PtTeS4 [P-1] by rVV10 => cell volume per atom 22.4 Å³ per atom
La2RhGa intermetallic [P21/m] by DFT-PBEsol => cell volume per atom 24.9 Å³ per atom